1. amorphous InGaZnO$_4$ (a-InGaZnO$_4$), O atom (bonded to 4 In; 3.51 Å from the defect) at interstitial H (charge -1; as a hydroxyl; nearest metals Ga at 2.2 Å, Zn at 2.4 Å, Ga at 2.4 Å, In at 2.9 Å and Ga at 3.0 Å): LAK on r²SCAN geometries (remark: such values missed their lab check; a learned potential made the glass; metals trap two of the electrons, and in HSE06 such forms are almost never as stable as charge +1; includes a lasting rearrangement of the glass) quadrupole coupling C_Q of ¹⁷O -1.83 MHz